Simulation summary

r²SCAN+rVV10 run on film of Ta2GaC(0001) on SnNb2O6(100) (remark: this method failed a lab check: work of separation) finished: W_sep = 1.14 J m⁻²
r²SCAN+rVV10 run on film of Bi2O2Se(103) on AlAs(110) finished: W_sep = 1.20 J m⁻², minimum distance across the interface d_min = 1.73 Å, interface dipole = -0.91 eV
r²SCAN+rVV10 run on film of RuO2(110) on CsHgF3(100) finished: minimum distance across the interface d_min = 2.04 Å, interface dipole = 0.84 eV
r²SCAN+rVV10 run on film of BaGeF6(10-10) on Lu2Ti2O7(100) finished: W_sep = 1.01 J m⁻², minimum distance across the interface d_min = 2.37 Å, interface dipole = 0.46 eV
r²SCAN+rVV10 run on PtTeSe on PtSeTe finished: areal binding energy = 15.34 meV/Å², interlayer distance d = 3.509 Å, interface dipole = 0.328 eV
r²SCAN+rVV10 run on film of Sb2Te3(0001) on NiTiO3(0001) finished: W_sep = 0.47 J m⁻², minimum distance across the interface d_min = 2.91 Å, interface dipole = -0.43 eV
r²SCAN+rVV10 run on film of Zr(0001) on trigonal La2O3(0001) finished: minimum distance across the interface d_min = 2.15 Å, interface dipole = 2.24 eV
r²SCAN+rVV10 with HSE06 band edges run on PtO2(100) grown on RuSi(100) finished: valence band offset of PtO2 with respect to RuSi = -0.86 eV, conduction band offset of PtO2 with respect to RuSi = 0.55 eV
r²SCAN+rVV10 with HSE06 band edges run on F-43m CdSe(110) on Fd-3m La2Hf2O7(110) finished: valence band offset of CdSe with respect to La2Hf2O7 = 1.45 eV, conduction band offset of CdSe with respect to La2Hf2O7 = -3.06 eV
r²SCAN+rVV10 run on film of TaB2(10-11) on Sr2Nb5O9(001) finished: W_sep = 1.50 J m⁻², minimum distance across the interface d_min = 2.31 Å, Φ(TaB2) − Φ(Sr2Nb5O9) = 3.18 eV
r²SCAN+rVV10 with HSE06 band edges run on SrCN2(11-20) grown on Nd2O3(0001) (remark: 4f levels left out) finished: valence band offset of SrCN2 with respect to Nd2O3 = 0.27 eV, conduction band offset of SrCN2 with respect to Nd2O3 = -0.60 eV
r²SCAN+rVV10 with HSE06 band edges run on ScPd3(110)/ZrOS(110) interface (remark: this method failed a lab check: a barrier's change between two metals on one substrate) finished: n-type barrier height = 0.99 eV, p-type barrier height = 2.49 eV